formula	symmetry	functional	electronic DOS at the Fermi energy [per eV per atom]
YPd3Sb2	C2/m	r2SCAN	0.35
Lu3 Mg2 Mn1 S8	R-3m, rhombohedral	r2SCAN	0.20
Ag3 In1 Sr3	C2/m, monoclinic	r2SCAN	0.60
La4SnBiN	Cmcm	r²SCAN+rVV10	0.49
Ag1 Cu6 La4 S10	P-1, triclinic	r2SCAN	0.44
ScTi2Sn	Cmcm	r2SCAN	0.63
Co3 Mn1 Si4 U2	P-4m2, tetragonal	r2SCAN	0.60
Cu11 In9	P2/m, monoclinic	r2SCAN	0.22
Ge2 Ir1	Pnnm, orthorhombic	r2SCAN	0.38
Bi2 Hg1 Sn1	R-3m, rhombohedral	r²SCAN+rVV10	0.55
In1 Pd1 Sn1	F-43m, cubic	r2SCAN	0.33
In5 Se1	P4/mmm, tetragonal	r2SCAN	0.32
Al4 La1 Mn1	Pmma, orthorhombic	r2SCAN	0.28
Ir2 Mg9 Sr1	I41/amd, tetragonal	r2SCAN	0.41
YCu4In	F-43m	r2SCAN	0.035
Ge1 Pd6 Sc1	Amm2, orthorhombic	r2SCAN	0.40